Relaxed structures from a DFT study of Ag on Cd's site in CdTe (F-43m)

They can include metastable forms and reference structures, such as a clean host or a free molecule. Learned potentials proposed many of the starting structures, and made any amorphous part.

A periodic cell (1 Ag, 107 Cd and 108 Te atoms, charge -1), relaxed in HSE06:
216
Lattice="0 0 19.6721 0 19.6724 0 -19.6724 0 0" pbc="T T T"
Cd -19.645 0.041 0.027
Cd -6.558 0.001 0.005
Cd -16.435 3.252 0.027
Cd -9.849 3.269 0.011
Cd -3.272 3.279 0.001
Cd -13.126 6.545 0.011
Cd -6.559 6.555 0.002
Cd 0 6.551 0.001
Cd -16.394 9.836 0.005
Cd -9.839 9.835 0.002
Cd -3.276 9.837 0.002
Cd -19.662 13.128 0.011
Cd -13.115 13.121 0.001
Cd -6.557 13.117 0.002
Cd -16.352 16.421 0.026
Cd -9.843 16.394 0.001
Cd -3.266 16.405 0.011
Cd -13.141 19.632 0.026
Te -11.491 1.64 1.639
Te -4.913 1.637 1.642
Te -14.754 4.903 1.64
Te -8.197 4.916 1.639
Te -1.644 4.923 1.642
Te -18.031 8.192 1.642
Te -11.478 8.196 1.639
Te -4.919 8.198 1.64
Te -14.756 11.48 1.642
Te -8.195 11.474 1.639
Te -1.637 11.476 1.639
Te -11.471 14.75 1.641
Te -18.032 14.769 1.639
Te -4.917 14.756 1.639
Te -8.202 18.035 1.642
Te -1.624 18.033 1.64
Te -18.012 1.618 1.661
Te -14.776 18.055 1.66
Cd -19.646 3.252 3.239
Cd -13.142 16.421 3.237
Ag -16.396 0.001 3.272
Cd -9.86 0.001 3.278
Cd -3.255 0 3.279
Cd -13.143 3.252 3.32
Cd -6.557 3.274 3.279
Cd -16.394 6.534 3.279
Cd -9.837 6.557 3.28
Cd -3.278 6.557 3.279
Cd -19.668 9.836 3.279
Cd -13.12 9.836 3.279
Cd -6.558 9.836 3.279
Cd -16.394 13.139 3.278
Cd -9.837 13.116 3.278
Cd -3.279 13.116 3.28
Cd -19.645 16.421 3.32
Cd -6.558 16.399 3.279
Te -14.778 1.616 4.893
Te -8.201 1.638 4.916
Te -1.624 1.639 4.919
Te -18.033 4.903 4.918
Te -11.471 4.923 4.917
Te -4.917 4.916 4.92
Te -14.756 8.192 4.916
Te -8.195 8.198 4.92
Te -1.637 8.196 4.92
Te -18.031 11.48 4.916
Te -11.478 11.476 4.92
Te -4.92 11.474 4.92
Te -1.644 14.75 4.916
Te -14.754 14.77 4.918
Te -8.198 14.757 4.92
Te -11.491 18.034 4.918
Te -4.913 18.035 4.916
Te -18.009 18.056 4.893
Cd -13.144 0.043 6.529
Cd -16.352 3.251 6.529
Cd -3.265 3.268 6.546
Cd -19.661 6.544 6.546
Cd -13.126 13.129 6.546
Cd -16.435 16.422 6.529
Cd -9.85 16.406 6.546
Cd -19.644 19.63 6.529
Cd -6.558 0.001 6.552
Cd -9.843 3.279 6.557
Cd -13.116 6.551 6.557
Cd -6.556 6.555 6.556
Cd -16.394 9.837 6.552
Cd -9.839 9.838 6.556
Cd -3.276 9.835 6.556
Cd -6.559 13.118 6.556
Cd 0.001 13.122 6.556
Cd -3.272 16.394 6.557
Te -18.033 1.639 8.181
Te -11.471 1.638 8.201
Te -4.917 1.64 8.195
Te -14.756 4.923 8.201
Te -8.196 4.918 8.197
Te -1.637 4.916 8.195
Te -18.034 8.196 8.194
Te -11.475 8.198 8.197
Te -4.917 8.196 8.197
Te -14.753 11.476 8.194
Te -8.198 11.476 8.197
Te -1.64 11.475 8.197
Te -18.031 14.75 8.201
Te -11.478 14.756 8.195
Te -4.919 14.754 8.197
Te -14.755 18.034 8.181
Te -8.198 18.033 8.194
Te -1.643 18.035 8.201
Cd -16.394 0.001 9.812
Cd -9.838 0.002 9.835
Cd -3.278 0 9.835
Cd -19.661 3.268 9.822
Cd -13.116 3.279 9.829
Cd -6.556 3.278 9.833
Cd -16.393 6.557 9.835
Cd -9.837 6.556 9.834
Cd -3.275 6.554 9.832
Cd -13.117 9.838 9.832
Cd -6.558 9.837 9.834
Cd 0.002 9.835 9.832
Cd -16.394 13.116 9.835
Cd -9.841 13.119 9.832
Cd -3.278 13.116 9.834
Cd -13.126 16.406 9.822
Cd -6.559 16.396 9.832
Cd 0.001 16.395 9.829
Te -14.756 1.638 11.47
Te -8.195 1.641 11.476
Te -1.637 1.64 11.474
Te -18.034 4.916 11.474
Te -11.475 4.919 11.476
Te -4.917 4.918 11.475
Te -14.753 8.198 11.476
Te -8.196 8.197 11.476
Te -1.639 8.196 11.474
Te -18.034 11.474 11.476
Te -11.475 11.476 11.474
Te -4.918 11.475 11.476
Te -14.753 14.757 11.474
Te -8.198 14.754 11.474
Te -1.64 14.754 11.476
Te -18.031 18.036 11.471
Te -11.478 18.033 11.474
Te -4.919 18.033 11.476
Cd -19.668 0 13.115
Cd -13.12 0.001 13.115
Cd -6.557 0.001 13.114
Cd -16.394 3.274 13.115
Cd -9.839 3.278 13.115
Cd -3.276 3.278 13.113
Cd -13.117 6.555 13.116
Cd -6.557 6.556 13.115
Cd 0.002 6.554 13.113
Cd -16.394 9.836 13.114
Cd -9.838 9.836 13.114
Cd -3.277 9.836 13.114
Cd -13.117 13.118 13.113
Cd -6.558 13.117 13.114
Cd 0.002 13.118 13.116
Cd -16.394 16.399 13.115
Cd -9.839 16.396 13.113
Cd -3.276 16.396 13.116
Te -18.03 1.637 14.759
Te -11.478 1.641 14.755
Te -4.919 1.641 14.753
Te -14.753 4.916 14.755
Te -8.197 4.918 14.755
Te -1.64 4.918 14.754
Te -18.034 8.198 14.753
Te -11.475 8.196 14.755
Te -4.918 8.197 14.754
Te -14.753 11.474 14.753
Te -8.196 11.475 14.754
Te -1.64 11.476 14.755
Te -18.034 14.756 14.755
Te -11.475 14.754 14.753
Te -4.918 14.754 14.755
Te -14.756 18.036 14.759
Te -8.195 18.033 14.752
Te -1.637 18.032 14.756
Cd -16.393 0.001 16.417
Cd -9.837 0.001 16.394
Cd -3.279 0.001 16.394
Cd -13.126 3.269 16.407
Cd -6.558 3.278 16.396
Cd 0.001 3.279 16.4
Cd -16.394 6.557 16.394
Cd -9.84 6.554 16.397
Cd -3.278 6.556 16.395
Cd -13.117 9.835 16.396
Cd -6.558 9.836 16.395
Cd 0.002 9.837 16.397
Cd -16.393 13.115 16.394
Cd -9.838 13.116 16.394
Cd -3.275 13.119 16.397
Cd -19.661 16.405 16.407
Cd -13.115 16.394 16.4
Cd -6.556 16.396 16.396
Te -14.754 1.64 18.048
Te -8.197 1.641 18.035
Te -1.644 1.637 18.028
Te -18.031 4.923 18.029
Te -11.477 4.917 18.035
Te -4.918 4.918 18.033
Te -14.753 8.196 18.035
Te -8.197 8.196 18.033
Te -1.64 8.197 18.033
Te -18.034 11.476 18.035
Te -11.475 11.474 18.033
Te -4.918 11.475 18.033
Te -14.755 14.749 18.028
Te -8.196 14.753 18.033
Te -1.637 14.756 18.035
Te -18.032 18.033 18.048
Te -11.47 18.035 18.027
Te -4.917 18.032 18.036

The perfect supercell (108 Cd and 108 Te atoms), relaxed in HSE06:
216
Lattice="0 0 19.6721 0 19.6724 0 -19.6724 0 0" pbc="T T T"
Cd -13.115 0 0
Cd -6.557 0 0
Cd 0 0 0
Cd -16.394 3.279 0
Cd -9.836 3.279 0
Cd -3.279 3.279 0
Cd -13.115 6.557 0
Cd -6.557 6.557 0
Cd 0 6.557 0
Cd -16.394 9.836 0
Cd -9.836 9.836 0
Cd -3.279 9.836 0
Cd -13.115 13.115 0
Cd -6.557 13.115 0
Cd 0 13.115 0
Cd -16.394 16.394 0
Cd -9.836 16.394 0
Cd -3.279 16.394 0
Te -18.033 1.639 1.639
Te -11.476 1.639 1.639
Te -4.918 1.639 1.639
Te -14.754 4.918 1.639
Te -8.197 4.918 1.639
Te -1.639 4.918 1.639
Te -18.033 8.197 1.639
Te -11.476 8.197 1.639
Te -4.918 8.197 1.639
Te -14.754 11.476 1.639
Te -8.197 11.476 1.639
Te -1.639 11.476 1.639
Te -18.033 14.754 1.639
Te -11.476 14.754 1.639
Te -4.918 14.754 1.639
Te -14.754 18.033 1.639
Te -8.197 18.033 1.639
Te -1.639 18.033 1.639
Cd -16.394 0 3.279
Cd -9.836 0 3.279
Cd -3.279 0 3.279
Cd -13.115 3.279 3.279
Cd -6.557 3.279 3.279
Cd 0 3.279 3.279
Cd -16.394 6.557 3.279
Cd -9.836 6.557 3.279
Cd -3.279 6.557 3.279
Cd -13.115 9.836 3.279
Cd -6.557 9.836 3.279
Cd 0 9.836 3.279
Cd -16.394 13.115 3.279
Cd -9.836 13.115 3.279
Cd -3.279 13.115 3.279
Cd -13.115 16.394 3.279
Cd -6.557 16.394 3.279
Cd 0 16.394 3.279
Te -14.754 1.639 4.918
Te -8.197 1.639 4.918
Te -1.639 1.639 4.918
Te -18.033 4.918 4.918
Te -11.476 4.918 4.918
Te -4.918 4.918 4.918
Te -14.754 8.197 4.918
Te -8.197 8.197 4.918
Te -1.639 8.197 4.918
Te -18.033 11.476 4.918
Te -11.476 11.476 4.918
Te -4.918 11.476 4.918
Te -14.754 14.754 4.918
Te -8.197 14.754 4.918
Te -1.639 14.754 4.918
Te -18.033 18.033 4.918
Te -11.476 18.033 4.918
Te -4.918 18.033 4.918
Cd -13.115 0 6.557
Cd -6.557 0 6.557
Cd 0 0 6.557
Cd -16.394 3.279 6.557
Cd -9.836 3.279 6.557
Cd -3.279 3.279 6.557
Cd -13.115 6.557 6.557
Cd -6.557 6.557 6.557
Cd 0 6.557 6.557
Cd -16.394 9.836 6.557
Cd -9.836 9.836 6.557
Cd -3.279 9.836 6.557
Cd -13.115 13.115 6.557
Cd -6.557 13.115 6.557
Cd 0 13.115 6.557
Cd -16.394 16.394 6.557
Cd -9.836 16.394 6.557
Cd -3.279 16.394 6.557
Te -18.033 1.639 8.197
Te -11.476 1.639 8.197
Te -4.918 1.639 8.197
Te -14.754 4.918 8.197
Te -8.197 4.918 8.197
Te -1.639 4.918 8.197
Te -18.033 8.197 8.197
Te -11.476 8.197 8.197
Te -4.918 8.197 8.197
Te -14.754 11.476 8.197
Te -8.197 11.476 8.197
Te -1.639 11.476 8.197
Te -18.033 14.754 8.197
Te -11.476 14.754 8.197
Te -4.918 14.754 8.197
Te -14.754 18.033 8.197
Te -8.197 18.033 8.197
Te -1.639 18.033 8.197
Cd -16.394 0 9.836
Cd -9.836 0 9.836
Cd -3.279 0 9.836
Cd -13.115 3.279 9.836
Cd -6.557 3.279 9.836
Cd 0 3.279 9.836
Cd -16.394 6.557 9.836
Cd -9.836 6.557 9.836
Cd -3.279 6.557 9.836
Cd -13.115 9.836 9.836
Cd -6.557 9.836 9.836
Cd 0 9.836 9.836
Cd -16.394 13.115 9.836
Cd -9.836 13.115 9.836
Cd -3.279 13.115 9.836
Cd -13.115 16.394 9.836
Cd -6.557 16.394 9.836
Cd 0 16.394 9.836
Te -14.754 1.639 11.475
Te -8.197 1.639 11.475
Te -1.639 1.639 11.475
Te -18.033 4.918 11.475
Te -11.476 4.918 11.475
Te -4.918 4.918 11.475
Te -14.754 8.197 11.475
Te -8.197 8.197 11.475
Te -1.639 8.197 11.475
Te -18.033 11.476 11.475
Te -11.476 11.476 11.475
Te -4.918 11.476 11.475
Te -14.754 14.754 11.475
Te -8.197 14.754 11.475
Te -1.639 14.754 11.475
Te -18.033 18.033 11.475
Te -11.476 18.033 11.475
Te -4.918 18.033 11.475
Cd -13.115 0 13.115
Cd -6.557 0 13.115
Cd 0 0 13.115
Cd -16.394 3.279 13.115
Cd -9.836 3.279 13.115
Cd -3.279 3.279 13.115
Cd -13.115 6.557 13.115
Cd -6.557 6.557 13.115
Cd 0 6.557 13.115
Cd -16.394 9.836 13.115
Cd -9.836 9.836 13.115
Cd -3.279 9.836 13.115
Cd -13.115 13.115 13.115
Cd -6.557 13.115 13.115
Cd 0 13.115 13.115
Cd -16.394 16.394 13.115
Cd -9.836 16.394 13.115
Cd -3.279 16.394 13.115
Te -18.033 1.639 14.754
Te -11.476 1.639 14.754
Te -4.918 1.639 14.754
Te -14.754 4.918 14.754
Te -8.197 4.918 14.754
Te -1.639 4.918 14.754
Te -18.033 8.197 14.754
Te -11.476 8.197 14.754
Te -4.918 8.197 14.754
Te -14.754 11.476 14.754
Te -8.197 11.476 14.754
Te -1.639 11.476 14.754
Te -18.033 14.754 14.754
Te -11.476 14.754 14.754
Te -4.918 14.754 14.754
Te -14.754 18.033 14.754
Te -8.197 18.033 14.754
Te -1.639 18.033 14.754
Cd -16.394 0 16.393
Cd -9.836 0 16.393
Cd -3.279 0 16.393
Cd -13.115 3.279 16.393
Cd -6.557 3.279 16.393
Cd 0 3.279 16.393
Cd -16.394 6.557 16.393
Cd -9.836 6.557 16.393
Cd -3.279 6.557 16.393
Cd -13.115 9.836 16.393
Cd -6.557 9.836 16.393
Cd 0 9.836 16.393
Cd -16.394 13.115 16.393
Cd -9.836 13.115 16.393
Cd -3.279 13.115 16.393
Cd -13.115 16.394 16.393
Cd -6.557 16.394 16.393
Cd 0 16.394 16.393
Te -14.754 1.639 18.033
Te -8.197 1.639 18.033
Te -1.639 1.639 18.033
Te -18.033 4.918 18.033
Te -11.476 4.918 18.033
Te -4.918 4.918 18.033
Te -14.754 8.197 18.033
Te -8.197 8.197 18.033
Te -1.639 8.197 18.033
Te -18.033 11.476 18.033
Te -11.476 11.476 18.033
Te -4.918 11.476 18.033
Te -14.754 14.754 18.033
Te -8.197 14.754 18.033
Te -1.639 14.754 18.033
Te -18.033 18.033 18.033
Te -11.476 18.033 18.033
Te -4.918 18.033 18.033

A periodic cell (1 Ag, 107 Cd and 108 Te atoms, net moment 1 μB), relaxed in HSE06:
216
Lattice="0 0 19.6721 0 19.6724 0 -19.6724 0 0" pbc="T T T"
Cd -0.002 -0.001 0.002
Cd -16.394 3.281 -0.001
Cd -3.278 3.279 0.002
Cd -13.111 6.562 0.004
Cd -6.557 6.556 0
Cd 0.002 6.56 0.003
Cd -16.395 9.837 0
Cd -9.841 9.831 0.01
Cd -3.289 9.833 0.01
Cd -13.12 13.117 0
Cd -6.57 13.104 0.012
Cd -0.007 13.11 0.007
Cd -16.399 16.391 0.001
Cd -9.839 16.395 -0.001
Cd -3.284 16.388 0.006
Cd -6.558 19.669 0.003
Te -18.036 1.641 1.639
Te -11.477 1.634 1.637
Te -4.915 1.635 1.64
Te -14.755 4.918 1.638
Te -8.194 4.903 1.627
Te -1.64 4.92 1.641
Te -18.032 8.197 1.643
Te -11.479 8.193 1.646
Te -14.76 11.476 1.633
Te -1.649 11.471 1.65
Te -4.925 14.746 1.647
Te -18.039 14.752 1.641
Te -11.481 14.759 1.634
Te -14.76 18.035 1.637
Te -8.197 18.028 1.643
Te -1.642 18.029 1.642
Te -4.934 8.197 1.654
Te -8.21 11.471 1.657
Cd -16.398 0 3.278
Cd -9.838 -0.002 3.28
Cd -13.114 3.278 3.275
Cd -6.556 3.278 3.278
Cd 0.001 3.283 3.28
Cd -16.382 6.566 3.282
Cd -9.808 6.561 3.274
Cd -3.285 6.558 3.282
Cd -6.607 9.808 3.314
Cd 0 9.835 3.286
Cd -13.087 9.879 3.287
Cd -16.39 13.115 3.278
Cd -9.881 13.099 3.297
Cd -3.301 13.1 3.294
Cd -13.12 16.394 3.276
Cd -6.569 16.383 3.289
Cd -0.007 16.387 3.283
Cd -3.281 19.669 3.282
Te -14.754 1.638 4.917
Te -8.196 1.638 4.918
Te -1.638 1.638 4.919
Te -18.03 4.924 4.918
Te -11.469 4.914 4.907
Te -4.915 4.911 4.919
Te -14.737 8.206 4.91
Te -1.646 8.198 4.922
Te -11.454 11.445 4.948
Te -18.029 11.474 4.92
Te -4.949 11.463 4.933
Te -8.209 14.738 4.923
Te -1.648 14.744 4.922
Te -14.76 14.761 4.916
Te -18.039 18.032 4.918
Te -11.476 18.03 4.918
Te -4.922 18.027 4.921
Te -8.247 8.186 4.955
Cd -13.075 6.585 6.546
Cd -6.576 6.568 6.531
Ag -9.822 9.848 6.547
Cd -13.086 13.108 6.514
Cd -6.56 0 6.559
Cd 0.001 0.002 6.557
Cd -16.382 3.29 6.552
Cd -9.834 3.285 6.557
Cd -3.278 3.278 6.559
Cd -0.001 6.562 6.557
Cd -16.376 9.837 6.555
Cd -3.298 9.829 6.564
Cd -6.604 13.086 6.59
Cd 0 13.107 6.558
Cd -16.395 16.394 6.557
Cd -9.841 16.384 6.562
Cd -3.287 16.385 6.56
Cd -13.113 19.67 6.556
Te -18.026 1.648 8.193
Te -11.473 1.638 8.195
Te -4.915 1.636 8.198
Te -14.733 4.936 8.186
Te -8.189 4.913 8.199
Te -1.64 4.922 8.197
Te -18.028 8.201 8.192
Te -11.425 8.212 8.174
Te -4.937 8.194 8.2
Te -8.245 11.441 8.203
Te -14.736 11.482 8.186
Te -1.646 11.472 8.195
Te -11.477 14.747 8.2
Te -4.93 14.744 8.198
Te -18.032 14.75 8.196
Te -14.755 18.033 8.197
Te -8.197 18.03 8.198
Te -1.639 18.029 8.195
Cd -16.392 0.003 9.832
Cd -9.835 -0.002 9.836
Cd -3.274 0 9.836
Cd -19.669 3.287 9.831
Cd -13.108 3.284 9.829
Cd -6.555 3.277 9.837
Cd -16.382 6.568 9.825
Cd -9.83 6.568 9.824
Cd -3.29 6.564 9.829
Cd -13.071 9.848 9.803
Cd -0.001 9.837 9.831
Cd -6.577 9.867 9.824
Cd -16.382 13.111 9.827
Cd -9.803 13.121 9.829
Cd -3.284 13.112 9.836
Cd -19.67 16.39 9.834
Cd -13.11 16.39 9.831
Cd -6.556 16.395 9.839
Te -14.752 1.646 11.47
Te -8.194 1.636 11.477
Te -1.633 1.643 11.473
Te -18.023 4.926 11.467
Te -11.47 4.921 11.471
Te -4.915 4.917 11.477
Te -14.73 8.207 11.454
Te -8.189 8.195 11.477
Te -1.64 8.196 11.472
Te -18.029 11.475 11.469
Te -11.466 11.486 11.475
Te -4.914 11.474 11.483
Te -14.754 14.754 11.475
Te -8.193 14.768 11.49
Te -1.639 14.753 11.474
Te -18.032 18.035 11.472
Te -11.477 18.034 11.476
Te -4.912 18.034 11.477
Cd -13.115 0.003 13.111
Cd -6.555 -0.001 13.117
Cd 0.002 0.001 13.113
Cd -16.392 3.284 13.11
Cd -9.831 3.281 13.113
Cd -3.275 3.281 13.113
Cd -19.669 6.562 13.107
Cd -13.108 6.565 13.108
Cd -6.556 6.558 13.115
Cd -16.38 9.841 13.101
Cd -9.833 9.835 13.106
Cd -3.278 9.834 13.115
Cd -13.112 13.116 13.112
Cd -6.555 13.116 13.115
Cd 0.002 13.112 13.111
Cd -16.393 16.393 13.112
Cd -9.839 16.401 13.122
Cd -3.277 16.391 13.115
Te -14.752 4.924 14.747
Te -18.025 8.201 14.745
Te -18.031 1.643 14.751
Te -11.476 1.643 14.751
Te -4.913 1.64 14.755
Te -8.194 4.917 14.756
Te -1.633 4.921 14.751
Te -11.473 8.199 14.754
Te -4.916 8.196 14.757
Te -14.753 11.476 14.754
Te -8.196 11.475 14.754
Te -1.638 11.474 14.755
Te -18.035 14.754 14.752
Te -11.477 14.755 14.758
Te -4.915 14.754 14.759
Te -14.756 18.036 14.751
Te -8.193 18.035 14.76
Te -1.637 18.033 14.754
Cd -16.395 0.001 16.392
Cd -9.838 0.002 16.392
Cd -3.278 -0.001 16.395
Cd -13.115 3.283 16.39
Cd -6.555 3.278 16.394
Cd 0.001 3.281 16.392
Cd -16.391 6.562 16.39
Cd -9.835 6.557 16.395
Cd -3.275 6.558 16.393
Cd -13.113 9.837 16.395
Cd -6.561 9.834 16.393
Cd 0.001 9.836 16.391
Cd -16.397 13.114 16.393
Cd -9.837 13.112 16.395
Cd -3.281 13.111 16.397
Cd -13.118 16.395 16.393
Cd -6.558 16.39 16.398
Cd -0.002 16.391 16.395
Te -14.756 1.642 18.029
Te -8.193 1.634 18.031
Te -1.637 1.64 18.033
Te -18.032 4.922 18.031
Te -11.478 4.917 18.031
Te -4.913 4.917 18.033
Te -14.755 8.197 18.032
Te -8.198 8.196 18.036
Te -1.641 8.199 18.038
Te -18.038 11.475 18.034
Te -11.476 11.475 18.036
Te -4.923 11.472 18.039
Te -8.197 14.75 18.037
Te -14.76 14.756 18.03
Te -1.642 14.751 18.037
Te -18.036 18.033 18.032
Te -11.478 18.035 18.03
Te -4.916 18.03 18.036
Cd -13.119 -0.001 19.669
Cd -9.839 3.272 19.665

A periodic cell (1 Ag, 107 Cd and 108 Te atoms, charge -1), relaxed in HSE06:
216
Lattice="0 0 19.6721 0 19.6724 0 -19.6724 0 0" pbc="T T T"
Cd -13.114 0.001 0.002
Cd -6.559 -0.001 0.002
Cd -0.001 0 0.001
Cd -16.391 3.283 0.003
Cd -9.836 3.279 0
Cd -3.28 3.28 0.001
Cd -13.105 6.568 0.012
Cd -6.558 6.558 0.006
Cd 0.001 6.56 0.003
Cd -16.393 9.837 0
Cd -9.837 9.836 0.023
Cd -3.28 9.836 0
Cd -13.115 13.115 0.006
Cd -6.569 13.104 0.012
Cd -0.002 13.113 0.003
Cd -16.393 16.392 0.001
Cd -9.838 16.394 0
Cd -3.283 16.39 0.004
Te -18.033 1.64 1.639
Te -11.477 1.64 1.641
Te -4.918 1.638 1.639
Te -14.753 4.92 1.641
Te -8.199 4.913 1.634
Te -1.639 4.918 1.639
Te -18.032 8.196 1.642
Te -4.914 8.198 1.634
Te -14.759 11.473 1.635
Te -1.641 11.476 1.642
Te -18.034 14.754 1.639
Te -11.474 14.759 1.634
Te -4.92 14.753 1.641
Te -14.755 18.034 1.639
Te -8.196 18.032 1.641
Te -1.64 18.032 1.639
Te -11.476 8.196 1.654
Te -8.197 11.475 1.654
Cd -16.392 0.001 3.28
Cd -9.837 0 3.283
Cd -3.282 -0.001 3.28
Cd -13.105 3.291 3.289
Cd -6.558 3.285 3.279
Cd 0.001 3.282 3.28
Cd -16.381 6.568 3.289
Cd -9.795 6.584 3.305
Cd -3.286 6.558 3.279
Cd -6.586 9.795 3.306
Cd 0 9.836 3.283
Cd -13.088 9.877 3.306
Cd -16.387 13.114 3.279
Cd -9.878 13.088 3.306
Cd -3.292 13.104 3.289
Cd -13.115 16.387 3.279
Cd -6.569 16.381 3.289
Cd -0.002 16.391 3.28
Te -14.753 1.64 4.917
Te -8.199 1.644 4.92
Te -1.638 1.638 4.917
Te -18.032 4.92 4.917
Te -11.476 4.932 4.918
Te -4.914 4.913 4.919
Te -14.739 8.196 4.918
Te -8.22 8.219 4.94
Te -1.644 8.199 4.92
Te -18.028 11.473 4.92
Te -11.453 11.453 4.941
Te -4.934 11.476 4.918
Te -8.197 14.74 4.918
Te -14.759 14.759 4.92
Te -1.64 14.752 4.917
Te -18.035 18.034 4.917
Te -11.474 18.029 4.92
Te -4.92 18.032 4.917
Cd -6.586 6.585 6.516
Cd -13.088 13.088 6.517
Cd -13.111 0 6.557
Cd -6.563 0 6.557
Cd -0.001 0 6.556
Cd -16.393 3.28 6.558
Cd -9.837 3.302 6.557
Cd -3.28 3.28 6.556
Cd -13.088 6.585 6.598
Cd 0 6.563 6.557
Cd -16.37 9.836 6.557
Ag -9.837 9.837 6.556
Cd -3.303 9.836 6.557
Cd -6.586 13.088 6.599
Cd 0 13.11 6.557
Cd -16.393 16.393 6.556
Cd -9.837 16.371 6.557
Cd -3.28 16.393 6.557
Te -18.035 1.638 8.197
Te -11.474 1.644 8.195
Te -4.92 1.64 8.197
Te -14.759 4.913 8.195
Te -8.197 4.933 8.197
Te -1.64 4.92 8.197
Te -18.029 8.199 8.195
Te -11.453 8.22 8.174
Te -4.934 8.197 8.197
Te -14.74 11.475 8.197
Te -8.22 11.453 8.174
Te -1.644 11.473 8.194
Te -11.476 14.74 8.197
Te -18.032 14.752 8.197
Te -4.913 14.76 8.195
Te -14.753 18.032 8.197
Te -8.199 18.029 8.195
Te -1.638 18.035 8.197
Cd -16.392 -0.001 9.834
Cd -9.837 0 9.831
Cd -3.282 0.002 9.834
Cd -13.115 3.285 9.835
Cd -6.569 3.292 9.825
Cd -0.002 3.282 9.834
Cd -16.388 6.558 9.835
Cd -9.878 6.585 9.808
Cd -3.292 6.569 9.825
Cd -13.087 9.796 9.808
Cd 0 9.837 9.83
Cd -6.586 9.878 9.808
Cd -16.381 13.104 9.825
Cd -9.795 13.089 9.809
Cd -3.286 13.115 9.835
Cd -13.105 16.382 9.825
Cd -6.558 16.388 9.835
Cd 0.001 16.391 9.834
Te -14.756 1.638 11.476
Te -8.196 1.64 11.474
Te -1.64 1.64 11.475
Te -18.034 4.918 11.476
Te -11.475 4.913 11.48
Te -4.92 4.92 11.473
Te -14.759 8.198 11.48
Te -8.197 8.197 11.461
Te -1.64 8.196 11.473
Te -18.032 11.476 11.473
Te -11.476 11.476 11.461
Te -4.914 11.474 11.48
Te -14.753 14.753 11.474
Te -8.199 14.76 11.481
Te -1.639 14.755 11.476
Te -18.033 18.032 11.475
Te -11.477 18.033 11.474
Te -4.917 18.034 11.476
Cd -13.115 -0.001 13.112
Cd -6.559 0.002 13.112
Cd -0.001 0 13.112
Cd -16.394 3.28 13.113
Cd -9.838 3.279 13.114
Cd -3.283 3.283 13.11
Cd -13.115 6.558 13.108
Cd -6.569 6.568 13.102
Cd -0.002 6.56 13.111
Cd -16.393 9.836 13.113
Cd -9.837 9.836 13.091
Cd -3.28 9.837 13.114
Cd -13.105 13.105 13.102
Cd -6.558 13.115 13.108
Cd 0.001 13.113 13.111
Cd -16.391 16.39 13.11
Cd -9.836 16.394 13.114
Cd -3.28 16.393 13.113
Te -11.474 8.198 14.749
Te -8.199 11.474 14.749
Te -18.034 1.639 14.754
Te -11.477 1.638 14.756
Te -4.918 1.64 14.753
Te -14.755 4.917 14.755
Te -8.196 4.92 14.753
Te -1.64 4.918 14.753
Te -18.035 8.196 14.755
Te -4.92 8.196 14.753
Te -14.753 11.476 14.753
Te -1.638 11.476 14.755
Te -18.033 14.754 14.754
Te -11.477 14.752 14.753
Te -4.918 14.755 14.755
Te -14.755 18.032 14.754
Te -8.196 18.035 14.756
Te -1.639 18.033 14.754
Cd -16.393 0 16.393
Cd -9.837 0 16.393
Cd -3.28 0 16.393
Cd -13.114 3.281 16.394
Cd -6.559 3.282 16.392
Cd -0.001 3.281 16.393
Cd -16.392 6.559 16.394
Cd -9.837 6.562 16.393
Cd -3.282 6.56 16.392
Cd -13.11 9.837 16.393
Cd -6.563 9.837 16.393
Cd 0 9.837 16.393
Cd -16.392 13.114 16.392
Cd -9.837 13.11 16.393
Cd -3.282 13.114 16.394
Cd -13.114 16.391 16.392
Cd -6.559 16.391 16.394
Cd -0.001 16.392 16.393
Te -14.755 1.64 18.033
Te -8.196 1.638 18.031
Te -1.639 1.639 18.033
Te -18.033 4.918 18.033
Te -11.477 4.92 18.033
Te -4.918 4.918 18.032
Te -14.753 8.196 18.033
Te -8.199 8.199 18.037
Te -1.638 8.196 18.031
Te -18.035 11.476 18.032
Te -11.474 11.474 18.037
Te -4.92 11.476 18.033
Te -14.755 14.754 18.032
Te -8.196 14.752 18.034
Te -1.64 14.754 18.034
Te -18.034 18.033 18.033
Te -11.477 18.034 18.031
Te -4.918 18.032 18.033
